[r2SCAN+SOC] AuCu2GeTe4 (No. 121): density of states within about 0.4 eV of the Fermi level = 0.406 states/eV per atom
[r2SCAN+rVV10] Ca2Cu4AlGe3 (C222): density of states within about 0.4 eV of the Fermi level = 0.370 states/eV per atom
[r2SCAN+rVV10] NbRh (No. 51), silver atom occupying a niobium lattice site (Ag(Nb)) (site 1 of 2), 1 in 12: density of states within about 0.4 eV of the Fermi level = 0.815 states/eV per atom
[HISS] Ni2GaS3 (No. 9): density of states within about 0.4 eV of the Fermi level = 0.260 states/eV per atom
[PBEsol] face-centered cubic Ir, substitutional silver atom (Ag(Ir)), 3.7% Ag: density of states within about 0.4 eV of the Fermi level = 0.978 states/eV per atom
[r2SCAN+rVV10] Nb7Mo5 (No. 65), neutral vacant molybdenum site (Va(Mo)) (next to 4 Mo and 4 Nb), 24-atom cell: density of states within about 0.4 eV of the Fermi level = 0.910 states/eV per atom
[PBEsol] HgFeC4N4S4 (No. 82): density of states within about 0.4 eV of the Fermi level = 0.197 states/eV per atom, spin polarisation near the Fermi level = -99.99 %, largest spin moment on one atom = 3.110 μB
[HSE06] MgZn2Al2 (I4/mmm), Ni substituting for Zn, 1 in 10: density of states within about 0.4 eV of the Fermi level = 0.284 states/eV per atom
[PBEsol] Ba2MnReO6 (No. 139), neutral vacant oxygen site (Va(O)) (site 1 of 2), 30-atom cell (remark: doubtful): density of states within about 0.4 eV of the Fermi level = 0.386 states/eV per atom, spin polarisation near the Fermi level = -25.50 %, net spin moment of the cell = 8.004 μB, largest spin moment on one atom = 3.699 μB
[HSE06] Sr2Pd4Sn3As (No. 115): density of states within about 0.4 eV of the Fermi level = 0.385 states/eV per atom
[r2SCAN+rVV10] MoSi2-type Ti2Pd (No. 139), tantalum atom occupying a titanium lattice site (Ta(Ti)), 1 in 18: density of states within about 0.4 eV of the Fermi level = 0.693 states/eV per atom
[HISS] Sr2Pt3AgSn4 (No. 115), neutral vacant tin site (Va(Sn)) (site 3 of 3), 30-atom cell: density of states within about 0.4 eV of the Fermi level = 0.360 states/eV per atom